Q: What does r2SCAN on r2SCAN+rVV10 geometries give for an O atom (bonded to H and C, and to La of the surface; donating an H bond to O) of intact adsorbed MeOH on adsorbate-free hexagonal La2O3(0001) (θ = 0.83 nm⁻²) (remark: at best metastable, as a reacted form is lower; a little less sure, as it converged slowly)?
A: The q_Bader(O) with the core hole (hole charge included) is -0.74 e and the core-hole-induced increase in the adsorbate's Bader electron count (overestimates CT) is 0.18.

Q: What does DFT-r2SCAN give for an O vacancy next to substitutional Sn on the Hf site in baddeleyite-type hafnium(IV) oxide (net charge -2, at the O lattice position having 3 Hf atoms 2.04 to 2.14 Å away) (remark: the vacancy's electrons may be shared out unevenly)?
A: The net atomic charge from Bader analysis for one O atom 5.0 Å from the center of the defect is -1.29 e.